crystal; space group; method; remark; lowest ω_opt(Γ) (< 0 if imaginary) [cm^-1]
InGaF6; R-3; PET-MAD-S 1.6 (machine-learned potential); -; 137.5
Ta5NbMo6; Immm; GGA-PBEsol; -; 116.9
FePt2Zn; P4/mmm; GGA-PBEsol; -; 82.05
Co5Pt4; I4/mmm; MACE-MPA-0 (machine-learned potential); -; 82.04
Ti3RuPd4; P4/mmm; PET-OMAD-S (machine-learned potential); -; 69.57
Ti5Co4Al; P4/mmm; r²SCAN; doubtful: it relaxed to a cell whose proportions differ from the given one's by over 8%; 83.67
Sc2InAlN4; P4/mmm; MACE-MPA-0+D3(BJ) (machine-learned potential); -; -116.0
La3FeAl3Si2; P-62m; GGA-PBEsol; -; 86.69
MoCo8; I4/mmm; GGA-PBEsol; -; 160.3
La5GaSe4; I4/m; GGA-PBEsol; -; 71.66
MgPt2In; I4/mmm; PET-OMat-S (machine-learned potential); -; 72.82
YInGaN3; P21; PET-OMat-S+D3(BJ) (machine-learned potential); -; 98.22
CaYIr2Ga; Imm2; PET-OMAD-S (machine-learned potential); -; 87.81
V2MoAu; P4/mmm; PET-OMat-S (machine-learned potential); -; 109.6
La2Ni2O5; P42/m; MACE-MPA-0 (machine-learned potential); -; 58.15
Cr2GaC; R3m; GGA-PBEsol; -; 125.1